According to transition-state theory on rev-vdW-DF2//r2SCAN+rVV10 (no better than guessing on published processes), the initial uptake of tricarbonyl(1,3-cyclohexadiene)ruthenium after the inhibitor acetic acid (100 Pa; a layer with a one-molecule gap in each cell wherever it stays) on clean (0001) surface of ruthenium in comparison with amorphous SiO2 bearing 4.1 OH per square nanometer (precursor partial pressure 10 Pa) (remark: this method missed its lab check on sticking probabilities; first steps on ideal surfaces, not a film's selectivity; one patch of a glass that a learned potential made; the slab has a lower form; this approach missed its lab check on selectivity; uptake on Ru(0001) is rough) has a log10[uptake rate on Ru(0001) / uptake rate on SiO2] at 150 °C of -8.2.